PBEsol gives AlZn2Ag3 in Cmmm, orthorhombic an average DOS within approximately ±0.2 eV of the Fermi level of 0.205 states/eV per atom.
PBEsol gives Ag3K3P2 in R-3m, rhombohedral (remark: doubtful) a one-third of the trace of the high-frequency dielectric tensor of 8.025 and a long-wavelength index of refraction (isotropic average) of 2.833.
r2SCAN gives RbHS in Cmcm, orthorhombic (-2% biaxial strain in the (001) plane) an a-axis lattice constant of 4.863 Å, a length of lattice vector b of 7.062 Å, a lattice constant c of 8.840 Å, a mass per unit volume of 2.593 g/cm^3, an avg. NN distance r_NN of 2.001 Å and a shortest center-to-vertex distance in the S coordination polyhedron of 1.347 Å.
r2SCAN+D3(BJ) predicts that Sn2S2SeTe in P3m1, trigonal (-0.5% uniaxial strain along [1-100]) has an a-axis lattice constant of 3.790 Å, a lattice constant c of 12.45 Å, a mass per unit volume of 5.430 g/cm^3, an avg. NN distance r_NN of 2.669 Å, a shortest center-to-vertex distance in the Sn coordination polyhedron of 2.605 Å and a longest center-to-vertex distance in the Sn coordination polyhedron of 2.895 Å.
LDA gives PbCd3Se4 in R3m, rhombohedral a conduction-band effective mass of 0.20 m₀.
PBEsol predicts that AuNiRh4 in P4/mmm, tetragonal (remark: without LO-TO splitting) has a highest Γ-point phonon frequency of 246 cm-1.
rVV10 gives WS2 in P63mc, hexagonal a softest optical mode frequency at q = 0 (negative if unstable) of 26.21 cm-1.
OFR2 gives WC-type TaC in P-6m2, hexagonal an E_f of -0.30 eV atom⁻¹. In experiments on TaC (NaCl type, Fm-3m), the formation enthalpy is -34.2 kcal/mol (298 K).
r2SCANh gives PbLiN in P63mc, hexagonal a calculated electronic band gap of 1.84 eV.
SevenNet-0+D3(BJ) (machine-learned potential) predicts that Rb2TeO4 in I-42m, tetragonal has a shear modulus (VRH average) of 2.87 GPa, a Young's modulus (Voigt–Reuss–Hill average) of 8.16 GPa, an elastic constant C11 of 28.01 GPa, an elastic constant C12 of 18.03 GPa, an elastic constant C13 of 14.90 GPa and an elastic constant C33 of 16.68 GPa.
HSE06 gives Pb2LaTaO6 in R-3 an E_f of -2.34 eV atom⁻¹.
HSE06 gives Ca2N2S in C2/c (+1.6% uniaxial strain along [010], other dimensions held) (remark: doubtful) a calculated electronic band gap of 0.23 eV.
PET-OMAD-S (machine-learned potential) predicts that AlGaIn2Ca in I-4m2, tetragonal (remark: without LO-TO splitting) has a highest Γ-point phonon frequency of 228 cm-1.
r2SCAN gives In4As2PSb in I-4, tetragonal (-1% biaxial strain in the (001) plane) an E_strained − E_unstrained of 1.440 meV atom⁻¹ and a half-trace of the in-plane stress tensor (compression negative) of -0.796 GPa.
PBEsol predicts that MgCoGe in P4/nmm (+1.5% biaxial strain in the (001) plane, other dimensions held) has an average DOS within approximately ±0.2 eV of the Fermi level of 0.683 states/eV per atom, an E_strained − E_unstrained of 4.999 meV atom⁻¹ and a half-trace of the in-plane stress tensor (compression negative) of 3.212 GPa.
HSE06 predicts that Zn2BeCaS4 in P3m1, trigonal has an E_f of -1.15 eV atom⁻¹.